Simulation summary

rev-vdW-DF2 gives NH3* → NH2* + H* on Si-terminated HfSi(210) (b < c < a) (remark: this method missed its lab check) a barrier height from the adsorbed reactant to the transition state of 1.18 eV and a transition-state energy referenced to the vapor-phase reactant of -0.13 eV.
r²SCAN+rVV10//rev-vdW-DF2 predicts that (CH3)2NNH2(ads) → N(CH3)2(ads) + NH2(ads) on Ir(111) (remark: the same calculation in rev-vdW-DF2 missed its lab check) has a barrier height from the adsorbed reactant to the transition state of 0.29 eV and a transition-state energy referenced to the vapor-phase reactant of -1.91 eV.
optB88-vdW//rev-vdW-DF2 gives the reaction Mo(CH2CHCH2)Cp(CO)* → Mo(CH2CHCH2)(Cp)* + CO* on Mo(111) (remark: the same calculation in rev-vdW-DF2 missed its lab check) a barrier height from the adsorbed reactant to the transition state of 0.01 eV.
optB88-vdW//rev-vdW-DF2 predicts that SiH2Cl2* → SiHCl2* + H* on Co/Si-terminated CoSi(100) (remark: the same calculation in rev-vdW-DF2 missed its lab check; it probably has a faster way to split) has a barrier height from the adsorbed reactant to the transition state of 0.33 eV and a transition-state energy referenced to the vapor-phase reactant of -1.28 eV.
rev-vdW-DF2 predicts that Al–C2H5 bond cleavage in adsorbed Al(C2H5), giving Al* + C2H5*, on Al/Rh-terminated RhAl(110) (remark: this method missed its lab check) has a barrier height from the adsorbed reactant to the transition state of 1.36 eV.
RPBE//rev-vdW-DF2 predicts that the fragmentation of adsorbed SiH3CH3 into CH3 and SiH3 adspecies on Si-terminated CoSi2(111) (remark: the reactant is unbound in this method, so this means little) has a barrier height from the adsorbed reactant to the transition state of 1.96 eV.
r²SCAN+rVV10//rev-vdW-DF2 predicts that the reaction Ta(NH2)Cp(CO)* → TaCp(CO)* + NH2* on N-terminated ε-TaN(10-11) (remark: the same calculation in rev-vdW-DF2 missed its lab check) has a barrier height from the adsorbed reactant to the transition state of 0.83 eV.
RPBE//rev-vdW-DF2 gives the reaction CH4* → CH3* + H* on Ru(10-15) a barrier height from the adsorbed reactant to the transition state of 0.66 eV and a transition-state energy referenced to the vapor-phase reactant of 0.75 eV.
r²SCAN+rVV10//rev-vdW-DF2 gives the decomposition of CH3CHCH3* into CH3CCH3* and H* over Si/Ti-terminated TiSi2(131) in the C54 phase (lattice constants ordered a < b < c) (remark: the same calculation in rev-vdW-DF2 missed its lab check) a barrier height from the adsorbed reactant to the transition state of 0.84 eV.
RPBE//rev-vdW-DF2 gives *CH3CH(CH3)CH3 → *CH3CH(CH2)CH3 + *H on RuAl(100) (Al-terminated) (remark: the reactant is unbound in this method, so this means little) a barrier height from the adsorbed reactant to the transition state of 1.74 eV.
RPBE//rev-vdW-DF2 gives the dissociation of adsorbed Rh(CH2CHCHCH2) into adsorbed Rh(CH2CHCHCH) and H on Rh(111) a barrier height from the adsorbed reactant to the transition state of 0.63 eV.
RPBE//rev-vdW-DF2 predicts that SiF2CH3(ads) → CH3(ads) + SiF2(ads) on W(110) has a barrier height from the adsorbed reactant to the transition state of 0.80 eV.
rev-vdW-DF2 gives the reaction AlH(MeCp)* → AlH* + (MeCp)* on Al/Sc-terminated Al3Sc(111) (remark: this method missed its lab check) a barrier height from the adsorbed reactant to the transition state of 0.62 eV.
RPBE//rev-vdW-DF2 predicts that the splitting of surface-bound Mo(NH3)Cl2 into surface-bound Mo(NH2)Cl2 and one hydrogen adatom on the (001) face of beta-Mo2N terminated by molybdenum and nitrogen (remark: a much lower path may exist) has a barrier height from the adsorbed reactant to the transition state of 1.54 eV.
optB88-vdW//rev-vdW-DF2 predicts that the reaction HBr* → Br* + H* on Si-terminated ZrSi2(021) (axes c < a < b) (remark: the same calculation in rev-vdW-DF2 missed its lab check; the saddle is mainly another motion than the bond's breaking) has a barrier height from the adsorbed reactant to the transition state of 0.12 eV and a transition-state energy referenced to the vapor-phase reactant of -0.23 eV.
optB88-vdW//rev-vdW-DF2 predicts that the dissociation of adsorbed CH3NC(CH3)N into adsorbed CH3C(N)NCH2 and H on Cu(111) (remark: the same calculation in rev-vdW-DF2 missed its lab check) has a barrier height from the adsorbed reactant to the transition state of 1.29 eV.